DFT results

Calculations on the reaction O-H* + TiCl4 → O-TiCl3* + HCl (first ligand exchange) on amorphous InGaZnO4 with 6.9 OH per nm² (1.16 nm² cell) with RPBE//r2SCAN+rVV10 (remark: not checked against measurements; one patch of a glass that a learned potential made; other bonds change too) yield a reaction energy after desorption of the gaseous product, relative to the separated reactants of 0.23 eV, an energy of reaction from isolated reactants to adsorbed products, before any product desorbs of 0.73 eV and an E_des (product) of -0.50 eV.
With r2SCAN+rVV10, we obtain for the etch step (*O)SiF3 + HBr(g) → *OH + SiBrF3(g) (HBr breaking the last Si-O back bond; once the site has reacted with 2 HF) on OH-terminated amorphous SiO₂ (4.1 OH nm⁻²) (Si site with initial Si-F bond lengths of 1.56, 1.57 and 1.57 Å and Si-O of 1.60 Å, cleavage of the 1.60 Å bond, 1.45 nm² surface cell) (remark: this method missed its lab check on barriers; a lower path may exist; one patch of a glass that a learned potential made; one site of one small amorphous model; the surface is metastable, as it has a lower form) a barrier height ΔE‡ above the adsorbed pre-reaction complex of 1.24 eV, a transition state energy ETS referenced to the free reactants of 0.85 eV and a reverse barrier from the adsorbed products of 0.67 eV.